Calculated properties

Q: What does r2SCAN meta-GGA give for a neutral vacant Pd site in YFePdSi2 in No. 119 (25-atom cell, from the pure elements)?
A: The formation energy E_f is 2.12 eV.

Task: estimate the vdW-DF-cx result for BaCo2Ga9 in No. 191.
Answer: N(E) within ~0.4 eV of E_F 0.230 states/eV per atom

Task: estimate the r2SCAN meta-GGA result for the (11-20) surface of Ca3N2 in P-3m1 (9.6 Å film) (remark: doubtful: the cells may differ in a second way, such as a distortion that only some of them made, so their differences needn't come from the stated change).
Answer: surface formation energy 1.06 J m⁻²

Task: estimate the GGA-PBEsol result for a neutral O interstitial in ScPt2Sn in P63/mmc (32-atom cell, from the pure elements).
Answer: formation energy E_f -1.69 eV